PtPdSi2 (Pmn21) / DFT-r2SCAN / lattice constant a 3.564 Å / lattice constant b 5.579 Å / lattice constant c 6.014 Å
ordered CrBr1.5Cl1.5, freestanding sheet / HSEsol (remark: doubtful) / ionization energy 7.79 eV
orthorhombic TiGeSi(010) slab (Fdd2), 6.5 Å film / DFT-PBEsol / surface energy 1.95 J/m²
tetragonal ordered Sr0.5Ca0.5Au2O4 (I-4) / mBJ / computed band gap 2.56 eV